Task: estimate the rev-vdW-DF2 result for Ni(CH<sub>2</sub>CHCH<sub>2</sub>)<sub>2</sub>* → Ni(CH<sub>2</sub>CHCH<sub>2</sub>)* + CH<sub>2</sub>CHCH<sub>2</sub>* on CH<sub>2</sub>CHCH<sub>2</sub>-precovered (2.1 nm⁻²) Al/Ni-terminated NiAl(110) (simulation cell of 0.94 nm² in the surface plane).
Answer: Ni–C distance in the transition state, breaking bond 2.98 angstrom, imaginary frequency of the transition state (magnitude, rigid slab) 114 cm-1, q<sub>Bader</sub>(ads) at the TS -0.99 e and ΔE<sub>ZPE</sub>‡ for the forward reaction -0.02 eV